formula & space group & method & enthalpy of formation [eV/atom] \\
\hline
CeHfGe$_{2}$O$_{8}$ & I-4m2 & r2SCAN meta-GGA & -2.74 \\